Simulation summary

Crystal; Functional; Remark; Helper's saddle energy on nitride [eV]; Helper's share of the nitride's rate; Helper's saddle energy on oxide [eV]; Log10 of the nitride's etch rate in nm/min; Log10 of the selectivity for nitride
HF in the presence of trifluoroacetic acid (TFA) at 240 °C and 3000 Pa; PySCF (B3LYP, small basis); the pressure is the additive's, beside 1,000 Pa of HF; -0.44; 0.79; 0.11; -1.64; 2.53